According to HSE06, K1 Mg2 Na1 P2 [P4mm, tetragonal] has an atomic volume of 23 A^3/atom. According to PBEsol, Nb2Pt [P4/nmm] has an electronic DOS in a window of about ±0.2 eV centered on the Fermi energy of 0.801 states/eV per atom, a G_VRH of 62.76 GPa, a Young's modulus (Voigt–Reuss–Hill average) of 171.7 GPa, an elastic stiffness coefficient c11 of 279.9 GPa, an elastic stiffness coefficient c12 of 198.0 GPa and an elastic stiffness coefficient c13 of 160.2 GPa. According to LDA, Sr1 Zn1 [R-3m, rhombohedral] has an atomic volume of 31 A^3/atom. At the PBEsol level, C4 Ge1 Pb1 Si4 [Cm, monoclinic] shows a Debye temperature (elastic) of 544.7 K. According to PBE0, smithsonite (ZnCO3) [R-3c, rhombohedral] (-3% biaxial (11-20) strain at constant perpendicular cell length) has a computed minimum direct band gap of 7.636 eV. At the PBEsol level, N1 Ti1 Zn1 Zr1 [P2/m, monoclinic] shows an electronic DOS in a window of about ±0.4 eV centered on the Fermi energy of 0.559 states/eV per atom, a G_VRH of 67.32 GPa, a Young's modulus (Voigt–Reuss–Hill average) of 173.3 GPa, a highest Γ-point phonon frequency of the simulation cell of 618.0 1/cm, an energy relative to the composition-weighted average of Ti2ZnN and Zr2ZnN in their R-3m forms of 57.45 meV/atom and a VRH Poisson's ratio of 0.287. According to r²SCAN+D3(BJ), Al1 N1 O2 Zn2 [Cmc2_1, orthorhombic] has an E_f of -1.7 eV atom⁻¹. According to PBEsol, C3 Ge2 Si3 Sn4 [P1, triclinic] (remark: doubtful: it relaxed to a cell whose proportions differ from the given one's by over 8%) has an E_f of 0.6 eV atom⁻¹. According to PBEsol, Mn1 Os1 Si4 [P4/mmm, tetragonal] has an atomic volume of 14 A^3/atom. According to r2SCAN, Br1 Cl4 I1 Tl2 Zr1 [Cm, monoclinic] ((001) in-plane biaxial strain of +1.5%) has a softest optical mode frequency at q = 0 (negative if unstable) of 18.69 1/cm, a direction-averaged optical dielectric constant of 3.909 and an orientationally averaged refractive index in the long-wavelength limit of 1.977. At the HSE06 level, MnRe2FeB4 [Pm] shows a net spin moment of 0.8 Bohr magnetons per atom. At the SevenNet-0 (machine-learned potential) level, Hf1 Ir6 Pt3 Zr2 [C2/m, monoclinic] shows an E_f of -0.8 eV atom⁻¹.